Computed values

| Formula | Symmetry | Case | Method | Remark | Result |
|---|---|---|---|---|---|
| non-crystalline In–Ga–Zn oxide with [In]:[Ga]:[Zn] = 5:1:6 | - | O atom (neighbours Zn at 2.01 Å (which has 4 O), Zn at 2.03 Å (4 O), In at 2.04 Å (5 O), In at 2.18 Å (6 O)), defect-free, melt-quenched sample 7, broadened by 1 eV, energy scale aligned to the experimental peak of ZnO | r2SCAN with half a core hole | not checked against measurements; a learned potential made the glass | σ_peak (O K-edge absorption, 1st of 4 peaks) 1.04 Mb; cross section at the 2nd of 4 maxima in the O K-edge NEXAFS 0.96 Mb; O K-edge XANES intensity at the top of peak 3 of 4 (as a cross section) 0.88 Mb; O K-edge XAS intensity at the top of peak 4 of 4 (as a cross section) 0.60 Mb |
| Cl on O's site in amorphous InGaZnO4 of low density (5.24 g/cm³) | - | at an O site originally bonded to Ga at 1.81 Å, Ga at 1.86 Å, Zn at 2.00 Å | hybrid DFT (HSE06) | a learned potential made the glass; not checked against measurements; one site in one model; a lower form exists | Fermi level, counted upwards from the conduction band minimum, at which the ion takes two electrons and parts into a neutral O vacancy and a distant ion (charge +1) 0.42 eV |
| amorphous indium zinc oxide with an atomic In:Zn ratio of 5:1 | - | In atom (bonded to 5 O; 3.45 Å from the defect) at an O vacancy (charge +2; the missing O was bonded to 3 In and 1 Zn; nearest metals Zn at 1.3 Å, In at 2.3 Å, In at 2.4 Å, In at 2.9 Å and Zn at 3.2 Å) | HSE06 on r2SCAN geometries | such values missed their lab check, which had only other elements; a learned potential made the glass; includes a lasting rearrangement of the glass | ¹¹⁵In NQCC (C_Q) -172 MHz |
| RhCl(CO)2(a) → RhCl(CO)(a) + CO(a) on Rh(111) precovered with 5.0 × 10¹⁴ C2H5/cm² | - | cell cross-section 1.01 nm^2 | harmonic transition-state theory on optB88-vdW//rev-vdW-DF2 | the same calculation in rev-vdW-DF2 missed its lab check on clean surfaces' barriers; the layer rearranges into a higher form than its reference, and a lower one may exist; the saddle has no imaginary mode on a rigid slab; may be too fast, as any rise to the separated fragments isn't counted | log10(kf/s⁻¹) at 200 °C 11.9; log10(kf/s⁻¹) at 300 °C 12.0; log10(kf/s⁻¹) at 400 °C 12.0 |
| gas-phase dissociative ionization e⁻ + Ni(CO)2(CNMe) → Ni(CO)(CNMe)⁺ + CO + 2 e⁻ | - | CNMe: methyl isocyanide | CCSD(T)//ωB97X-D3(BJ) | not checked against measurements; some of this molecule's thresholds have a large triples correction | 0 K thermochemical threshold energy 8.17 eV |
| rearranged form of amorphous Si3N4 with NH2 and NH | - | one impact of a neutral 25 eV Ne atom, incident along the normal, on a line that passes 1.12 Å from N 4.2 Å below the top and 0.41 Å from Si 5.2 Å below the top, slab at 0 K, depths below the host's highest atom, negative above it | r2SCAN molecular dynamics | one trajectory, not a mean; a learned potential made the glass | E_kin of the slab at 26.4 fs 0.35 eV; E_kin of the slab at 31.5 fs 3.88 eV; E_kin of the slab at 36.5 fs 6.44 eV; E_kin of the slab at 46.9 fs 7.52 eV; E_kin of the slab at 73.9 fs 6.80 eV; E_kin of the slab at 115.9 fs 8.67 eV |
| periclase (magnesium oxide) | - | (Ti_Mg–Na_Mg) defect complex, charge -1, spin 1, about C2v symmetry, nucleus: O with 6 Mg at 2.10 to 2.11 Å, 4.69 Å from the atom with the most spin, mean of 4 alike | DD-PBE0 on HSE06 geometries | - | isotropic hyperfine interaction with the oxygen-17 nucleus -0.33 MHz; ¹⁷O anisotropic hfi parameter (A∥ − a)/2 -0.13 MHz; e²qQ/h for ¹⁷O 0.05 MHz; atomic spin population (Voronoi partitioning) 0.001 electrons |
| c-silicon | - | (Si_i–Bi_Si) defect complex, spin magnetic moments of 1 and 0 μB in charge states +2 and +1, respectively, metastable in charge state +2 | HISS | one charge is never the lowest (negative U); the pair isn't bound at some charges | mass-weighted atomic displacement between the relaxed +2 and +1 charge states 4.01 amu^½ Å; maximum ionic displacement between the +2 and +1 charge states 0.63 Å |
| antipolar Pbca ZrO2 (001) slab in vacuum (6 cation layers) | - | each surface loses 2 O per 53 Å² cell and gains 2 F per O lost, hkl referred to a 10.1 × 5.3 × 5.1 Å cell | r2SCAN+rVV10 | not checked against measurements | mean bond length in cation plane 1 from each surface, averaged over both sides 2.071 Å; mean bond length in cation plane 2 from each surface, averaged over both sides 2.151 Å; mean bond length in cation plane 3 from each surface, averaged over both sides 2.150 Å |
| the reaction CH2OH* → CH2* + OH* on Si-terminated ZrSi2(021) (axes c < a < b) | - | - | RPBE//rev-vdW-DF2 | not checked against measurements | reaction energy for separately adsorbed reactants and products -1.19 eV |
| non-crystalline In–Ga–Zn oxide with [In]:[Ga]:[Zn] = 3:2:1 | - | O atom (bonded to 2 In and 2 Ga; 3.44 Å from the defect) at an O vacancy (charge 0; the missing O was bonded to 2 In, 1 Ga and 1 Zn; nearest metals Zn at 1.5 Å, Ga at 1.7 Å, In at 2.2 Å, In at 2.7 Å and In at 3.2 Å) | DFT (r2SCAN) | such values missed their lab check; a learned potential made the glass | oxygen-17 quadrupolar coupling C_Q 3.23 MHz; ηQ 0.51 |
| RuSi | Pm-3m | Li on Si's site, rich limits set by the pure elements or spontaneous vacancies, ignoring other compounds | RPBE on r2SCAN geometries | not checked against measurements; may not be converged with the cell's size | solution energy of Li under Ru-rich conditions, relative to bulk Li -1.13 eV; solution energy of Li under Si-rich conditions, relative to bulk Li -0.66 eV |
| antipolar o-Hf0.5Zr0.5O2 (Pbca) with 3.12% of cation sites occupied by Sc and 3.12% by P | - | σ = 0, single SQS configuration, Hf15Zr15ScPO64 | r2SCAN+rVV10 | not checked against measurements | ΔE relative to the polar Pca2_1 phase -2.4 meV per formula unit |
| low-cristobalite SiO2(101) (single-silanol coverage: 4.9 nm⁻²) | - | band of the torsion of OH bonded to Hf (the lower in wavenumber of 2 such; one mode per cell) at the reacting site after the step O-Hf(C5H5)(NMe2)(OH)* + H2O → O-Hf(C5H5)(OH)2* + HNMe2 (earlier: HfCp(NMe2)3 binds at O-H and loses NMe2 as HNMe2, then H2O replaces the grafted group's NMe2 with OH, releasing HNMe2), supercell cross-section 1.6 nm² | rev-vdW-DF2 | not checked against measurements; the product may have lower forms; less sure, as it couples to atoms that were held | infrared band strength per cell for out-of-plane polarisation 46 km/mol |
| amorphous In-Ga-Zn oxide (In:Ga:Zn = 2:1:3) | - | O atom (of a hydroxyl; neighbours Ga at 2.00 Å (which has 5 O), Zn at 2.04 Å (4 O), In at 2.35 Å (6 O); H at 0.974 Å; 0.97 Å from the defect) at interstitial H (charge +1; as a hydroxyl; nearest metals Ga at 2.4 Å, In at 2.5 Å, Zn at 2.6 Å, Zn at 2.7 Å and In at 3.2 Å), 1 eV broadening, energy scale calibrated to ZnO's measured peak | r2SCAN with a full core hole | not checked against measurements; a learned potential made the glass; includes a lasting rearrangement of the glass | σ_peak (O K-edge absorption, 1st of 3 peaks) 1.19 Mb; cross section at the 2nd of 3 maxima in the O K-edge NEXAFS 0.86 Mb; O K-edge XANES intensity at the top of peak 3 of 3 (as a cross section) 0.77 Mb |
| a-HfO2 with OH coverage of 6.7 nm⁻² | - | F atom (bonded to Ta, and to Hf of the surface; F-Ta 2.11 Å, F-surface Hf 2.18 Å) of intact adsorbed TaF5, coverage 0.84 × 10¹⁴ cm⁻² | r2SCAN+rVV10 | one small patch, and a learned potential made the glass | height z (z = 0 at the top heavy atom of the adsorbate-free surface) -0.4 Å |
| N vacancy close to the Si3N4/Al0.25Ga0.75N interface for the two polar orientations of Al0.25Ga0.75N | - | 5.5 Å on the a-Si3N4 side of interface 1, Al0.25Ga0.75N(0001) metal face, site bonded to 3 Si atoms | TASK | one site in one model; shallow levels aren't counted; the defect moves or rebonds away from this site | preferred charge state in the p-type limit (Fermi level at the Al0.25Ga0.75N VBM) 1 e; stable defect charge state at EF = EC of Al0.25Ga0.75N -1 e |
| substitutional Sb at a Si site of the coincidence interface joining Si-terminated NiSi2(111) to N-terminated TiN(111) | - | 0.88 nm² of interface per solute atom, surface cell ratio 7:12, relative rotation 10.9°, residual TiN strain -2.8% / -2.8% | DFT (r2SCAN) | not checked against measurements; an idealized interface, with no sites tried inside the TiN | E_seg,min (from a substitutional site in bulk NiSi2, negative if bound) -1.36 eV |
| near-interface Si-O bond (regular, non-defective) in SiO2 on polar-face 4H-SiC, structural model 3 | - | 0.2 Å into the amorphous SiO2 from interface 1, the Si face, (0001), of 4H-SiC against SiO2, total charge 0, reaction: Si-O + H2O → Si-OH + H-O | r2SCAN+rVV10 | one path at one site in one model; not checked against measurements | initial-state energy, EIS, with the lone neutral site and H2O in the gas phase as the energy zero -0.52 eV; FS energy referenced to the separated reactants, neutral site and gas-phase H2O -0.68 eV |
| A-lanthanum oxide | - | (V_La–Al_La) defect complex, charge -3, atom: O with 1 Al at 1.79 Å and 2 La at 2.30 Å, 1.8 Å from the defect | r2SCAN ΔSCF | such values missed their lab check | oxygen 1s core-electron binding energy minus its value at the same site in the defect-free lattice -0.25 eV; O 1s XPS chemical shift vs. the mean of all oxygen sites in the defect-free crystal -0.12 eV; O 1s initial-state CLS vs. the equivalent site in defect-free bulk -0.67 eV; screening contribution to the O 1s binding-energy shift with respect to the corresponding site in the pristine crystal 0.42 eV |
| freestanding anatase (I41/amd) TiO2 (101) slab with 6 cation layers | - | p(2×1), clean surfaces, 2 Ga on Ti sites plus 1 O vacancy per 39 Å², dopants one cation layer below the surface | LDA on r2SCAN+rVV10 geometries | the same calculation in r2SCAN+rVV10 missed its lab check | segregation energy of Ga from the film's middle, negative if favorable -0.005 eV per Ga |
| amorphous indium gallium oxide with an atomic In:Ga ratio of 2:1 | - | O atom (bonded to 2 In and 1 Ga; 3.32 Å from the defect) at interstitial H (charge -1; as H on metal; nearest metals In at 1.8 Å, In at 2.3 Å, Ga at 2.5 Å, In at 3.2 Å and Ga at 3.5 Å) | HSE06 on r2SCAN geometries | such values missed their lab check; a learned potential made the glass; usually not the lowest form at this charge | oxygen-17 quadrupolar coupling C_Q 5.82 MHz |
| gaseous Cu(nacnac)(NCMe) | - | name: (acetonitrile)(N,N'-dimethyl-2,4-pentanediiminato)copper | binary-encounter-Bethe (BEB) theory on Hartree-Fock orbitals with an ωB97M-V threshold | not checked against measurements | total ionization cross section at an incident electron energy of 8 eV 0.485 Å²; total ionization cross section at an incident electron energy of 10 eV 1.18 Å²; total ionization cross section at an incident electron energy of 12 eV 2.02 Å²; total ionization cross section at an incident electron energy of 15 eV 3.91 Å²; total ionization cross section at an incident electron energy of 20 eV 9.03 Å²; total ionization cross section at an incident electron energy of 30 eV 17.6 Å² |
| an isolated pair of neutral Tc and Re atoms | - | lowest electronic state found, the interaction energy over the bare nuclei's repulsion | scalar-relativistic r2SCAN | not checked against measurements | φ(r = 0.8 Å) 0.0110; φ(r = 0.9 Å) 0.00728; φ(r = 1 Å) 0.00478 |
| magnesium and molybdenum co-doped o-HfO2 (Pbcn), dopant contents 3.12% Mg and 3.12% Mo of cation sites | - | σ = 0, single SQS configuration, Hf30MgMoO64 | r2SCAN+rVV10 | not checked against measurements | calculated band-gap energy (counting any defect levels) 2.53 eV |
| monoclinic gallium oxide | - | (In_Ga–Fe_Ga) defect complex, charge 0, spin 5/2, on the Ga site with 6 O at a mean 2.00 Å and the Ga site with 6 O at a mean 2.00 Å, about C1 symmetry, nucleus: O with 2 Ga at 1.83 to 1.94 Å and 1 Fe at 1.95 Å, 1.95 Å from the atom with the most spin | PBEsol on HSE06 geometries | - | isotropic hyperfine interaction with the oxygen-17 nucleus -13.5 MHz; ¹⁷O anisotropic hfi parameter (A∥ − a)/2 -2.18 MHz; e²qQ/h for ¹⁷O 3.79 MHz; atomic spin population (Voronoi partitioning) 0.181 electrons |
| gas-phase dissociative ionization e⁻ + GaMe2(hmds) → GaMe2 + hmds⁺ (rearranged) + 2 e⁻ | - | hmds: bis(trimethylsilyl)amido | r2SCAN-D4//ωB97X-D3(BJ) | not checked against measurements | 0 K thermochemical threshold energy 9.67 eV |
| reaction Sc(Me-amd)Cp2* → Sc(cyclo[CCHCHCHCH])(Me-amd)(Cp)* + H* on Al/Sc-terminated Al3Sc(111) precovered with 3.4 C2H5 per nm² | - | 2.03 nm² cell, Me-amd: N,N'-dimethylacetamidinate | RPBE//rev-vdW-DF2 | - | TS energy vs. gas-phase reactant 2.69 eV |
| titanium carbide | Fm-3m, cubic | vacancy-assisted La migration, substitutional on the Ti site, paired with V_Ti | optB86b-vdW on r2SCAN geometries | not checked against measurements; a lower path may be missing; activation energies built on it missed their lab check | migration energy for three-dimensional diffusion 5.13 eV |
| decomposition of chemisorbed or physisorbed CH3CH(CH3)NH2 to surface-bound CH3CH(CH3)NH and H on Co/Si-terminated CoSi2(110) | - | - | r2SCAN+rVV10//rev-vdW-DF2 | not checked against measurements | reaction energy for separately adsorbed reactants and products -0.56 eV |
| PbZrO3 | Pbam | interstitial As | hybrid DFT (HSE06) | a lower state may be missing; the host's gap is unsure; this method missed its lab check | (+3/+2) triple donor level above the valence band 2.25 eV; (+3/+2) triple donor level below the conduction band 1.67 eV; (+2/−1) transition level above the valence band 2.44 eV; (+2/−1) transition level below the conduction band 1.49 eV; (−1/−3) transition level above the valence band 2.85 eV; (−1/−3) transition level below the conduction band 1.07 eV |
| InP:Hg (F-43m, N_Hg = 6.1×10²⁰ cm⁻³, 3.12% of In sites) | - | periodic impurity array (q = 0), undoped r2SCAN+rVV10 latt. params., w/o SOC | LAK on r2SCAN geometries | not checked against measurements | calculated band gap Eg of the undoped host 1.599 eV |